First-principles data

Calculations on CuAg<sub>3</sub>Sb<sub>3</sub>Se<sub>8</sub> [R-3m] with r²SCAN yield an intraband plasma frequency of 2.99 eV, a root-mean-square Fermi velocity of 4.86 ×10⁵ m/s, a ρ<sub>0λ</sub> product of 30.1 ×10⁻¹⁶ Ω m², a minimum plasma frequency of 2.59 eV, a maximum Drude plasma frequency of 3.17 eV and a resistivity × MFP along the best axis of 27.4 ×10⁻¹⁶ Ω m².

With r²SCAN, we obtain for Ca2Pt4ZnGe3 [P-4m2] an avg. Bader charge (Ca) of 1.46 e, an avg. Bader charge (Pt) of -1.08 e, an avg. Bader charge (Zn) of 0.44 e and an avg. Bader charge (Ge) of 0.32 e.

With r2SCAN+rVV10 shifted to the HSE06 gap, we obtain for AgBaPS<sub>4</sub> [I-4] an ordinary refractive index at 589 nm of 2.33 and a refractive index for 589 nm light polarised parallel to the c-axis of 2.12.

With r²SCAN, we obtain for NiFeZr<sub>2</sub>Sb<sub>2</sub> [R3m] an E<sub>hull</sub> of 0.0 meV/atom, a cohesive energy of 4.98 eV/atom, a ρ<sub>calc</sub> of 7.93 g/cm³ and a formation energy with SOC of -0.676 eV/atom.

Calculations on HfCu<sub>2</sub>S<sub>3</sub> [C2/m] with r²SCAN yield an E<sub>hull</sub> of 8 meV/atom, a cohesive energy of 4.85 eV/atom, a ρ<sub>calc</sub> of 5.98 g/cm³ and a formation energy with SOC of -1.015 eV/atom.

With r²SCAN, we obtain for CuRhFe<sub>2</sub> [I4/mmm] an electronic density of states at the Fermi level N(E<sub>F</sub>) of 0.53 per eV per atom.

Calculations on LaRh2SnGe [P4/nmm] with r²SCAN yield an intraband plasma frequency of 4.16 eV, a root-mean-square Fermi velocity of 4.78 ×10⁵ m/s, a ρ<sub>0λ</sub> product of 14.4 ×10⁻¹⁶ Ω m², a minimum plasma frequency of 3.08 eV, a maximum Drude plasma frequency of 4.60 eV and a resistivity × MFP along the best axis of 11.7 ×10⁻¹⁶ Ω m².

With r²SCAN, we obtain for TlSrAlF6 [Imma] a m*<sub>DOS</sub> (electrons) of 1.7 mₑ, a conduction-band effective DOS at 300 K of 5.5e+19 per cm³, an energy separation to the next conduction band of 0.64 eV, a hole effective mass m<sub>h</sub>* of 4.1 mₑ, a valence-band density-of-states effective mass of 6.6 mₑ and an effective valence band density of states (300 K) of 4.2e+20 per cm³.